HSE06 on r²SCAN geometries gives an O atom (bonded to 2 In and 2 Zn; 2.86 Å from the defect) at an O vacancy holding two H (charge 0; as two H on metals; the missing O was bonded to 1 In and 3 Zn; nearest metals Zn at 1.9 Å, Zn at 2.0 Å, In at 2.1 Å, Zn at 2.7 Å and Zn at 2.9 Å) in amorphous In-Zn oxide (In:Zn = 1:2) (remark: such values missed their lab check; a learned potential made the glass) a ¹⁷O quadrupole coupling constant (C_Q) of 2.09 MHz.